Computed values

* FrYS4 (P4/nbm): r2SCAN+rVV10 electron effective mass 0.60 m_0
* triclinic C$_{32}$H$_{16}$GeI$_{2}$N$_{8}$ (P$\bar{1}$): r2SCAN+rVV10 electron effective mass 4.20 m_0
* CsRbS3Sn (C2/m, no. 12): r2SCAN+rVV10 electron effective mass 0.61 m_0
* SrCaTe2 (P4/mmm): r2SCAN+rVV10 electron effective mass 0.36 m_0
* SrNpBr6 (C2/m): r2SCAN+rVV10 electron effective mass 7.60 m_0
* orthorhombic BaPu$_{2}$Se$_{4}$ (Cmcm): r2SCAN+rVV10 electron effective mass 1.20 m_0
* Pb2OBrF (Cmme): r2SCAN electron effective mass 0.36 m_0
* Rb(O2)F2 (P-1): r2SCAN+rVV10 electron effective mass 41.00 m_0
* trigonal K$_{3}$HgNi$_{2}$F$_{9}$ (P$\bar{3}$m1): r2SCAN+U electron effective mass 0.74 m_0
* orthorhombic Rb$_{4}$H$_{3}$Cl (Cmmm): r2SCAN+rVV10 electron effective mass 0.75 m_0
* trigonal Sr(BF$_{4}$)$_{2}$ (strontium tetrafluoroborate) (P$\bar{3}$m1): r2SCAN+rVV10 electron effective mass 0.72 m_0
* orthorhombic CePN$_{3}$ (Cmcm): r2SCAN electron effective mass 18.00 m_0